DFT results

Crystal & System & Functional & Remark & Quadrupole coupling constant C_Q of ¹¹⁵In [MHz] & η (EFG) \\
\hline
reduced-density amorphous InGaZnO4 (ρ = 4.75 g cm⁻³) & In atom (bonded to 6 O; 3.94 Å from the defect) at an O vacancy (charge 0; the missing O was bonded to 3 In; nearest metals In at 1.8 Å, In at 1.9 Å, In at 2.3 Å, Ga at 3.2 Å and Zn at 3.6 Å) & r2SCAN & such values missed their lab check, which had only other elements; a learned potential made the glass & 247 & 0.88 \\